| crystal | symmetry | case | functional | remark | result |
|---|---|---|---|---|---|
| C1 V1 | Fm-3m | O bound to the C vacancy | PBEsol on rescaled r2SCAN geometries | not checked against measurements; run without spin, though r2SCAN would give the crystal moments | log₁₀ c$_{v}$ for 50% O trapping at 100 °C (c$_{v}$ in vacancies per host atom) -37.9; log₁₀ c$_{v}$ for 50% O trapping at 400 °C (c$_{v}$ in vacancies per host atom) -20.7; log₁₀ c$_{v}$ for 50% O trapping at 800 °C (c$_{v}$ in vacancies per host atom) -12.8 |
| bulk GaP (F-43m) in which 1.56% of the phosphorus sites are occupied by sulfur (impurity density 3.9×10²⁰ cm⁻³) | - | neutral dopants arranged periodically, fixed undoped r2SCAN cell, without spin-orbit interaction | TASK on r2SCAN geometries | the same calculation in HSE06 missed its lab check | calculated band gap change of the undoped host at the same electron concentration in a jellium background -0.013 eV |
| bilayer of MoSiGeN4 (N-Ge-N-Mo-N-Si-N from the bottom) on WSi2N4 in AbBcBbA BaAcAaB stacking | - | anion positions in capital letters, lowest plane first, strained to remove the lattice mismatch | r2SCAN+rVV10 | not checked against measurements | valence band edge E$_{v}$ at the zone centre relative to the vacuum above the top surface -4.493 eV; fraction of the VBM state localized on layer 1 from the bottom 99 %; fraction of the VBM state localized on layer 2 from the bottom 1 %; E$_{CBM}$(K) − E$_{vac}$ (top side) -3.688 eV; layer-projected weight of the conduction band minimum (CBM) on layer 1 from the bottom 0.00 %; layer-projected weight of the conduction band minimum (CBM) on layer 2 from the bottom 100 % |
| a-InGaZnO (In:Ga:Zn = 1:4:1) | - | Zn atom (neighbours O at 1.91, 1.96, 2.02 and 2.08 Å; nearest metal Ga at 2.80 Å), quenched sample no. 7, free of defects | r2SCAN | not checked against measurements; a learned potential made the glass | Zn 1s XPS binding energy shift (initial-state approximation) referenced to the mean of all Zn sites in the defect-free film 0.28 eV |
| gas-phase reaction Mo(cyclo[CH2CHCHCHCHCHCH])(CO)2 + Si(NH2)(OSiH3)3 → MoH(NHSi(OSiH3)3)(cyclo[CH2CHCHCHCHCHCH])(CO)2 | - | second reactant: a molecular model of an amino group on oxide; surface modeled: silicon oxynitride | PW6B95-D3(BJ)//ωB97X-D3(BJ) | not checked against measurements | ΔH‡ (298 K, singlet path, vs. separated reactants) 8.3 kJ mol⁻¹ |
| layered hexagonal (held flat) AlN with Ca on 25% of the cation sites and Ge on 25% of the cation sites | - | stress-free, one quasi-random Al24Ca12Ge12N48 cell | r2SCAN+rVV10 | - | volume per cation 23.04 Å^3; axial ratio 1.279 |
| zinc-blende BN | - | Mn$_\text{B}$ center, charge +2, spin 1, about Td symmetry, nucleus: B with 4 N at 1.56 to 1.57 Å, 3.63 Å from the atom with the most spin, mean of 6 alike | r2SCAN on HSE06 geometries | - | ¹¹B nuclear quadrupole coupling eQV_zz/h -0.24 MHz; integrated spin magnetization in the atom's Voronoi volume 0.000 electrons |
| hydroxylated wurtzite ZnO(0001) with 5.6 bridging OH/nm² | - | reaction O-H* + Zn(acac)2 → O-Zn(acac)* + Hacac (first ligand exchange), cell cross-section 1.08 nm² parallel to the surface | HSE06-D3(BJ)//r2SCAN+rVV10 | not checked against measurements; a bond of the adsorbed molecule has already changed; the polar slab has an unscreened field | E$_{ads}$ of the unreacted molecule (negative = bound) -2.23 eV |
| Bi₁ on H-passivated diamond(111) (one H per top C atom) | - | - | r2SCAN+rVV10 | - | distance to the closest H atom at the transition state for the easiest surface hop 3.05 Å; Δz from the clean surface's topmost atom, at the saddle point of the hop with the lowest activation energy 2.84 Å; Bader charge in the transition state (TS) of the easiest hop 0.01 e; adatom local spin magnetic moment, magnitude, by Hirshfeld analysis at the saddle of the minimum-barrier hop 2.79 Bohr magnetons |
| (001)-oriented polar orthorhombic Hf$_{0.5}$Zr$_{0.5}$O$_{2}$ (space group Pca2_1) between short-circuited (110)-oriented molybdenum electrodes | - | single-domain ordered alloy film of 8 cation planes, atomically sharp contacts to bcc molybdenum strained to match it, P with respect to cubic fluorite, 1/2 additional hydrogen per outermost cation at the upper contact, polarized toward the lower contact | RPBE on r2SCAN+rVV10 geometries | not checked against measurements | out-of-plane E-field in the film (negative if depolarizing) 0.0 MV/cm |
| Co1 Si2 | Fm-3m | B$_\text{i}$ center, most stable, B-for-Co kick-out, B surrounded by 8 Si, host Co relaxed off lattice sites | r2SCAN | - | minimum B-Si distance 2.19 Å; off-center displacement of B from the vacancy at the nearest ideal Co site 0.05 Å |
| N1 V1 | Fm-3m | under [111] uniaxial tensile stress | r2SCAN | in r2SCAN the structure is unstable, or nearly so, even before it's strained | ΔV/V$_{0}$ at 30% tensile strain 11.5 %; ΔV/V$_{0}$ at 32.5% tensile strain 12.6 %; ΔV/V$_{0}$ at 35% tensile strain 14.2 %; ΔV/V$_{0}$ at 37.5% tensile strain 15.9 %; ΔV/V$_{0}$ at 40% tensile strain 17.4 %; ΔV/V$_{0}$ at 42.5% tensile strain 19.1 % |
| an In dangling bond (backed by two P and one O) near the interface of Al2O3 on In-terminated InP(001) | - | 0.4 Å into the InP from interface 2, the lower cation-terminated (001) face of InP against Al2O3, total charge 0, reaction: In• + HCl → In-Cl + H | r2SCAN | one path at one site in one model; the released atom ends up bonded, not free; may include a change elsewhere in the stack; only H's modes are counted; not checked against measurements | ZPE correction to the forward barrier (H) -0.113 eV; zero-point vibrational energy (ZPVE) correction to the forward barrier height, deuterium case -0.080 eV; ΔZPE of the reverse barrier with hydrogen -0.141 eV; ΔE$_{ZPE}$,rev (D) -0.100 eV; reaction ZPE change, products minus reactants, with ¹H 0.028 eV; zero-point energy correction to the reaction energy, with deuterium 0.020 eV |
| the reaction RuH(PF3)2* → RuH(PF3)* + PF3* on Ru/Si-terminated CsCl-type RuSi(110) precovered with 12.3 Si per nm² | - | 0.97 nm² cell | optB88-vdW//rev-vdW-DF2 | the same calculation in rev-vdW-DF2 missed its lab check on clean surfaces' barriers; the surface itself rearranges | activation barrier relative to the adsorbed reactant 1.04 eV; reverse activation barrier from the separately adsorbed products 0.68 eV; transition-state destabilization relative to the clean surface, both energies referenced to the gas (positive = less stable) -0.33 eV |
| H$_{2}$O$_{2}$ coadsorbed with EtCp on Rh(111) (EtCp preadsorbed at 1.9 nm⁻²) | - | 1.57 nm² of surface per periodic cell | RPBE//rev-vdW-DF2 | the same calculation in rev-vdW-DF2 missed its lab check on clean surfaces | energy of adsorption (negative = exothermic) -0.29 eV |
| a single Re adatom on Ir(111) | - | unreacted with the surface | RPBE | the same calculation in r2SCAN+rVV10 missed its lab check | atomic binding energy to the surface, referenced to the atom in vacuum (positive if bound) 4.88 eV |
| reactant complex of the gas-phase silylation Ti(N(CH3)2)4 + SiH2Cl2 → Ti(N(CH3)2)3(SiHCl2) + HN(CH3)2 | - | in the singlet electronic state | PW6B95-D3(BJ)//ωB97X-D3(BJ) | not checked against measurements | enthalpy change from the free reactants at 298 K -32.9 kJ mol⁻¹ |
| zinc-blende AlAs | F-43m | Va$_\text{As}$-Be$_\text{Al}$, lowest-energy configuration for each charge state | HSE06 | not checked against measurements | defect relaxation volume in charge state +2 at E$_{F}$ = E$_{VBM}$ 7.1 Å^3; trace of the relaxation volume tensor for q = +2, E$_{F}$ at the CBM 0.3 Å^3; ∂E^f/∂ε$_{biax}$, (001) plane, tensile ε > 0, q = +2, E$_{F}$ = VBM -35 meV/%; dE_f/dε for uniaxial stress ∥ [110] (ε > 0 in tension, q = +2, E$_{F}$ = E$_{VBM}$, min. over orientations) -22 meV/%; max. dE_f/dε over orientations (uniaxial stress ∥ [110], tensile ε > 0, q = +2, E$_{F}$ = E$_{VBM}$) -13 meV/% |
| reaction SiH$_{2}$Cl$_{2}$* → SiHCl$_{2}$* + H* on Si-terminated Mo$_{3}$Si(110) precovered with 3.0 CO per nm² | - | 1.35 nm² of surface per periodic cell | harmonic transition-state theory on rev-vdW-DF2 | this method missed its lab check on clean surfaces' barriers; an adsorbed state may be short-lived; it may split as it lands | log10 of the forward rate coefficient in s⁻¹ at 200 °C 11.8; log10 of the forward rate coefficient in s⁻¹ at 300 °C 12.1; log10 of the forward rate coefficient in s⁻¹ at 400 °C 12.3 |
| Si etch reaction in which HF$_{2}$⁻(aq) accompanied by NH$_{4}$⁺(aq) cleaves the Si-Si bond of the model cluster Si(SiH$_{3}$)$_{3}$-SiH$_{3}$ | - | 3 extra explicit H2O, [preassociated etchant] = 1 M, direct route, no adduct | ωB97M-V/C-PCM//B3LYP-D4 | this method missed its lab check | free energy of the pre-reaction complex with respect to the isolated reactants at 25 °C 40.9 kJ mol⁻¹; TS ΔG relative to infinitely separated reactants, Si-F bond formation, Si-Si bond cleavage and H transfer, 25 °C 143.4 kJ mol⁻¹; ΔG of the product complex vs. separated reactants (25 °C) -25.8 kJ mol⁻¹ |
| precursor complex in the gas-phase ligand metathesis of WOF$_{4}$ with SiCl(CH$_{3}$)$_{3}$ giving WOClF$_{3}$ and SiF(CH$_{3}$)$_{3}$ | - | in the singlet electronic state | ωB97X-D3(BJ) | - | length of the W–F bond that is cleaved in the reaction 1.87 Å; Mayer bond order (MBO) of the W–F bond cleaved during the reaction 0.94; length of the Si–Cl bond that is cleaved in the reaction 2.13 Å; Mayer bond order (MBO) of the Si–Cl bond cleaved during the reaction 0.89; tungsten–chlorine distance for the bond that the reaction forms 2.83 Å; tungsten-chlorine bond order from Mayer analysis for the bond that the reaction forms 0.26 |
| Si2N2O | Cmc21 | Al on Si's site next to Al on Si's site, charge -1, spin 1/2, about C1 symmetry, nucleus: N with 1 Si at 1.73 Å and 2 Al at 1.87 to 1.88 Å, with the most spin | r2SCAN on HSE06 geometries | in a test radical the isotropic part was over 25% off the all-electron value | ¹⁴N isotropic hyperfine coupling constant 44.2 MHz; axial part b of the ¹⁴N hyperfine interaction (A∥ = a$_{iso}$ + 2b) 36.6 MHz |
| amorphous In-Ga-O with In:Ga = 2:1 | - | O atom (neighbours Ga at 1.88 Å (which has 5 O), In at 2.03 Å (4 O), In at 2.28 Å (6 O), In at 2.31 Å (6 O); 3.87 Å from the defect) at an O vacancy (charge +2; the missing O was bonded to 2 In and 1 Ga; nearest metals Ga at 2.0 Å, In at 2.0 Å, In at 2.5 Å, In at 3.4 Å and In at 3.4 Å), broadened by 1 eV, energy scale aligned to the experimental peak of ZnO | r2SCAN with half a core hole | not checked against measurements; a learned potential made the glass | O K-edge absorption cross section at the 1st of 3 peaks 0.82 Mb; O K-edge absorption cross section at the 2nd of 3 peaks 1.09 Mb; O K-edge NEXAFS cross section at the 3rd of 3 maxima 0.86 Mb |
| a CuInP2S6-type monolayer of AgAlP2S6 | - | relaxed from a polar start, dipole pointing up | HSE06 on r2SCAN+rVV10 geometries | not checked against measurements; it has no polar well | ΔV (vacuum above minus vacuum below) 0.002 V |